Computed values

We ran RPBE ΔSCF on r²SCAN+rVV10 geometries on a surface Ti atom (bonded to 5 N, and to 2 C of the adsorbate; 0.3 Å above the adsorbate-free surface's top heavy atom) beside intact adsorbed tricarbonyl(2,3-dimethylbutadiene)ruthenium on clean TiN(100) surface (adsorbed at a surface density of 0.86 × 10¹⁴ per cm²) (remark: its lab check passed, but had no case like this) and found that its binding energy offset of the titanium 2p3/2 photoemission peak from the substrate's own peak is 0.12 eV.